| Compound | Case | Method | Remark | Surface diffuseness 1 − p (0 = fully specular) | dρ/d(1/t) per surface in the thick-film limit [μΩ cm nm] |
|---|---|---|---|---|---|
| Al-terminated CsCl-type NiAl(111) with 7.8 O atoms per nm², deposited at random and annealed | mean of 2 samples, 128 Å² surface cell | r2SCAN + Boltzmann transport | this method missed its lab check on pure metals | 0.917 | 14.48 |